Computed values

## monoclinic AgCu2STe [P21/m]
DFT-r2SCAN results
imaginary part of the interband dielectric function at 0.5 eV: 42
imaginary part of the interband dielectric function at 0.75 eV: 21
imaginary part of the interband dielectric function at 1 eV: 12
imaginary part of the interband dielectric function at 1.25 eV: 7.7
imaginary part of the interband dielectric function at 1.5 eV: 4.0
imaginary part of the interband dielectric function at 2 eV: 1.3

## tetragonal platinum aluminum silicide Pt5AlSi [P4/mmm]
DFT-r2SCAN results
imaginary part of the interband dielectric function at 0.5 eV: 31
imaginary part of the interband dielectric function at 0.75 eV: 25
imaginary part of the interband dielectric function at 1 eV: 21
imaginary part of the interband dielectric function at 1.25 eV: 25
imaginary part of the interband dielectric function at 1.5 eV: 40
imaginary part of the interband dielectric function at 2 eV: 28

## Ba3Cu2P4 [C2/m]
DFT-r2SCAN results
imaginary part of the interband dielectric function at 3 eV: 9.6
imaginary part of the interband dielectric function at 5 eV: 6.7

## rhombohedral Mg2HfZn9 intermetallic [R-3m]
DFT-r2SCAN results
imaginary part of the interband dielectric function at 0.5 eV: 118
imaginary part of the interband dielectric function at 0.75 eV: 47
imaginary part of the interband dielectric function at 1 eV: 31
imaginary part of the interband dielectric function at 1.25 eV: 35
imaginary part of the interband dielectric function at 1.5 eV: 38
imaginary part of the interband dielectric function at 2 eV: 26